DFT results

According to DFT-PBEsol, CaAuAs [P-6m2, hexagonal] (uniaxially strained by +2.4% along [1-100]) has a density of electronic states g(E) within roughly 0.2 eV on either side of the Fermi level of 0.292 states/eV per atom, a ⟨vF⟩ of 4.507 10⁵ m/s, a strain energy of 3.493 meV/atom and an axial stress under uniaxial loading (tensile positive) of 2.127 GPa. At the revTPSS level, In4NPSb2 [R3m, rhombohedral] shows a density of electronic states g(E) within roughly 0.2 eV on either side of the Fermi level of 0.154 states/eV per atom. At the HSE06+D3(BJ) level, 1T-TiTe2 [P-3m1] (+0.5% uniaxial strain along [11-20]) shows a density of electronic states g(E) within roughly 0.2 eV on either side of the Fermi level of 0.309 states/eV per atom, a ⟨vF⟩ of 5.530 10⁵ m/s, a strain energy of 0.141 meV/atom and an axial stress under uniaxial loading (tensile positive) of 0.404 GPa. According to vdW-DF3-opt1, Ni2AgCu3 [P4/mmm] has a density of electronic states g(E) within roughly 0.2 eV on either side of the Fermi level of 0.906 states/eV per atom.